Calculated properties

Within DFT (r2SCAN), a Ga atom (neighbours O at 1.83, 1.83 and 1.86 Å; H at 1.67 Å; nearest metal In at 3.02 Å; 1.67 Å from the defect) at an O vacancy holding one H (charge +1; as H on metal; the missing O was bonded to 2 In, 1 Ga and 1 Zn; nearest metals Ga at 1.7 Å, Zn at 2.0 Å, In at 2.6 Å, In at 2.9 Å and Ga at 3.2 Å) in a-InGaZnO4 at a low density of 5.53 g/cm³ (remark: not checked against measurements; a learned potential made the glass; without the cell's charged background, about 0.2 eV higher per unit of positive charge; with the core hole its sign may differ) is found to have an initial-state Ga 1s binding-energy shift (relative to its element's mean in the defect-free film) of 0.78 eV and an initial-state Ga 1s binding-energy shift (relative to the same atom without the defect) of 0.51 eV.